Computed values

CdGa4Bi4S (R3m) / r2SCAN+rVV10 / DOS at the Fermi level (SOC included): 0.02 per eV per atom
La4SbN2 (Cmcm) / r2SCAN / DOS at the Fermi level (SOC included): 0.45 per eV per atom
Na2LaCeSn2 (P-6m2) / r2SCAN / DOS at the Fermi level (SOC included): 0.12 per eV per atom
CoAuZn6 (P-1) / r2SCAN / DOS at the Fermi level (SOC included): 0.22 per eV per atom